First-principles data

Within PBEsol on HSE06 geometries, O-site N paired with Mg-site B in rock-salt MgO (charge -1, spin 1/2, about Cs symmetry, nucleus: O with 5 Mg at 1.97 to 2.05 Å, 2.89 Å from the atom with the most spin) (remark: this charge is never the stable one) is found to have an isotropic part of the ¹⁷O hyperfine tensor of -40.4 MHz, an anisotropic ¹⁷O hyperfine coupling constant b (A∥ = a + 2b) of -3.97 MHz, a nuclear quadrupole coupling constant of ¹⁷O of 1.40 MHz and a local spin population from Voronoi analysis of 0.039 electrons. The etch step (*O)2SiF2 + HCl(g) → (*O)SiClF2 + *OH (HCl breaking the Si-O back bond; once the site has reacted with 1 HF) on amorphous SiO2 with 4.1 F per nm² (at the Si that starts bonded to F at 1.56, F at 1.57, O at 1.60 and O at 1.60 Å, whose 1.60 Å bond breaks, 1.45 nm² cell) was studied in HSE06-D3(BJ)//r²SCAN+rVV10 (remark: r2SCAN+rVV10 missed its lab check on barriers; one patch of a glass that a learned potential made; one site of one small amorphous model; the surface is metastable, as it has a lower form), where its activation energy from the adsorbed state equals 1.36 eV, its transition-state energy minus the sum of the isolated reactant energies equals 1.10 eV, its reverse activation energy equals 0.96 eV and its overall Ea (max. rise from any state to a later state) equals 1.36 eV. An In atom (bonded to 5 O; to 6 O without the defect; 2.45 Å from the defect) at an O vacancy (charge +2; the missing O was bonded to 3 In and 1 Ga; nearest metals In at 2.1 Å, Ga at 2.4 Å, In at 2.5 Å, In at 2.7 Å and Ga at 3.3 Å) in amorphous In-Ga oxide (In:Ga = 3:1) was studied in LAK on r²SCAN geometries (remark: such values missed their lab check, which had only other elements; a learned potential made the glass), where its C_Q (e²qQ/h) of ¹¹⁵In equals 204 MHz. the aqueous cleavage of the Ge-Si bond of GeH(OH)2-SiH3 (a cluster model of SiGe) by HF with H3O⁺ (3 further explicit waters, etchant at 1 mol/L, its parts already together, an alternative to the lowest path found, associative path) was studied in ωB97M-V/C-PCM//B3LYP-D4 (remark: this method missed its lab check; ωB97M-V's barriers for Ge and SiGe are far above those from measured etch rates), where its free energy of activation ΔG_act (25 °C, max. rise from reactants or any prior minimum) equals 185.4 kJ mol⁻¹. Ga-site Zn paired with Ga-site Mg in β-Ga2O3 (charge -1, spin 1/2, on the Ga site with 4 O at a mean 1.84 Å and the Ga site with 6 O at a mean 2.00 Å, about C1 symmetry, nucleus: O with 1 Ga at 1.88 Å, 1 Zn at 1.99 Å and 1 Mg at 2.07 Å, with the most spin) was studied in r²SCAN on HSE06 geometries (remark: in a test radical the isotropic part was over 25% off the all-electron value), where its isotropic part of the ¹⁷O hyperfine tensor equals -95.9 MHz and its anisotropic ¹⁷O hyperfine coupling constant b (A∥ = a + 2b) equals -108 MHz. Within RPBE, Ga at the Cu(111)/Ta2N(0001) coincidence interface (trigonal Ta2N, Ta-terminated) (one solute atom per 0.72 nm², matched at 13:9 surface cells, rotated by 13.9°, Ta2N strained by -1.2% and -1.2%) (remark: the same calculation in r2SCAN missed its lab check; an idealized interface, with no sites tried inside the Ta2N; the conductor would break within itself first) is found to have a Rice-Wang change in work of separation per solute atom, solute on the Ta2N fracture surface (negative if embrittling) of -0.13 eV. Within HISS, Hf-site Ag in ZrHfO4 (space group Pc, #7) (net spin 0 μB at charge -1 and 1 μB at charge -2) (remark: such values missed their lab check) is found to have a classical (Franck-Condon) emission energy for radiative electron capture at charge -1 of 3.08 eV and an E_abs for electron photoemission to the conduction band from q = -2 (vertical) of 5.56 eV. Within PBEsol on HSE06 geometries, Hf-site Zr paired with Hf-site Ti in polar orthorhombic HfO2 (space group Pca2_1, #29) (charge -2, spin 1, about C1 symmetry, nucleus: Zr with 7 O at 2.03 to 2.35 Å, part of the defect, 3.67 Å from the atom with the most spin) (remark: the electron may be partly the host's own) is found to have a local spin population from Voronoi analysis of 0.032 electrons. Te at a substitutional site paired with Pt at a substitutional site in diamond cubic Si (charge +1, spin 1/2, about Cs symmetry, nucleus: Si with 4 Si at 2.34 to 2.36 Å, 5.92 Å from the atom with the most spin) was studied in DD-PBE0 on HSE06 geometries (remark: rough, as it's sensitive to the k-mesh; the isotropic part lacks core polarization), where its ²⁹Si isotropic hf coupling (Axx + Ayy + Azz)/3 equals -8.95 MHz and its anisotropic ²⁹Si hyperfine constant b (A∥ = a + 2b) equals -2.30 MHz. Within harmonic transition-state theory on RPBE//rev-vdW-DF2, the reaction Ta(NH2)Cp(CO)3* → TaCp(CO)3* + NH2* on N-terminated ε-TaN(10-11) is found to have a log10(k1/s⁻¹), forward step, T = 200 °C of 12.9, a log10(k1/s⁻¹), forward step, T = 300 °C of 12.9, a log10(k1/s⁻¹), forward step, T = 400 °C of 12.9 and a log10 of the reverse rate coefficient in s⁻¹ per surface site at 300 °C, for unit coverages of the reacting species of -3.9. Within RPBE on r²SCAN geometries, Zn impurity in cubic Mo3Si (space group Pm-3n, #223) (rich limits set by the pure elements or spontaneous vacancies, ignoring other compounds) (remark: the same calculation in r2SCAN missed its lab check; this route is in doubt) is found to have an equilibrium activation energy for diffusion by the Mo vacancy mechanism, relative to its most stable site (Mo-rich limit) of 5.67 eV and a Si-rich equilibrium activation enthalpy of diffusion via V_Mo, with its most stable site as the zero of energy of 3.63 eV. the reaction TiCl4* → TiCl3* + Cl* on Al-terminated γ-TiAl(110) precovered with 17.5 Al per nm² (1.37 nm² cell) was studied in RPBE//rev-vdW-DF2 (remark: DFT didn't follow the whole path; the reactant is unbound in this method, so this means little), where its activation energy from the adsorbed reactant equals 0.13 eV.